Computed values

MACE-MPA-0 (machine-learned potential) run on rocksalt MgS (#225), ε_biax = +3% in the (001) plane finished: E_strain = 12.55 meV atom⁻¹, mean in-plane stress (negative in compression) = 3.528 GPa
GFN1-xTB (tight binding) run on monoclinic Ga5AlAs6 (#8), ε_biax = -0.5% in the (001) plane finished: E_strain = 0.370 meV atom⁻¹, mean in-plane stress (negative in compression) = -0.509 GPa
PBE run on InGa3AlSb5 (R3m), +2% biaxial strain in the (0001) plane, other dimensions held finished: E_strain = 7.674 meV atom⁻¹, mean in-plane stress (negative in compression) = 1.931 GPa
CHGNet 0.3.0 (machine-learned potential) run on W2MoS5Se, isolated sheet, uniaxially strained by -0.5% along a shortest lattice vector finished: E_strain = 0.159 meV atom⁻¹, uniaxial membrane stress (negative in compression) = -0.342 N/m
PBE run on monoclinic SrLuAl4Ge4 (#10), ε_biax = +2.4% in the (001) plane (remark: doubtful) finished: E_strain = 8.921 meV atom⁻¹
PET-OMat-S (machine-learned potential) run on Mn2NiZn (P4/mmm), +2% uniaxial strain along [100] finished: E_strain = 0.607 meV atom⁻¹, uniaxial stress σ (positive in tension) = 0.682 GPa
MACE-MPA-0+D3(BJ) (machine-learned potential) run on wurtzite CdSe, uniaxially strained by -1.5% along [11-20] finished: E_strain = 0.673 meV atom⁻¹, uniaxial stress σ (positive in tension) = -0.500 GPa
SevenNet-l3i5 (machine-learned potential) run on tetragonal CrFeB2 (#109), +2% [110] uniaxial strain, lateral dimensions fixed finished: E_strain = 4.493 meV atom⁻¹, uniaxial stress σ (positive in tension) = 8.388 GPa
CHGNet 0.3.0 (machine-learned potential) run on orthorhombic Ni5AgIn6 (#47), applied [100]–[010] shear of +4.5% finished: E_strain = 2.459 meV atom⁻¹, stress in shear = 0.992 GPa
PET-MAD-S 1.6+D3(BJ) (machine-learned potential) run on monoclinic WSSe (#8), ε_biax = +1.6% in the (100) plane finished: E_strain = 8.033 meV atom⁻¹, mean in-plane stress (negative in compression) = 4.154 GPa
PET-OMat-S (machine-learned potential) run on TaNb2N3 (P-6m2), +3% biaxial strain in the (0001) plane finished: E_strain = 41.26 meV atom⁻¹, mean in-plane stress (negative in compression) = 18.64 GPa
r²SCAN+rVV10 run on 1T-SnSe2 (#164), uniaxially strained by +1% along [1-100] finished: E_strain = 0.759 meV atom⁻¹, uniaxial stress σ (positive in tension) = 0.983 GPa